[r²SCAN] Au2ZnGa2 (P6_3/mmc), Cu atom occupying an Au lattice site (CuAu), on 1 of 12 sublattice sites: ΔE_sub = 0.59 eV
[LAK] benitoite-type BaSi4O9, Sb atom occupying a Si lattice site (SbSi) (6-fold site), on 1 of 8 sublattice sites (remark: doubtful: it includes the strain energy of another functional's geometry): ΔE_sub = 5.29 eV